DFT results

DFT-HSE06 predicts that C26H24N6O8 (P-1) has a calculated VBM–CBM gap of 3.31 eV.
DFT-r2SCAN gives Rh3ZnGa2 (P-3m1) a mean interband ε″ (800–2500 nm) of 17.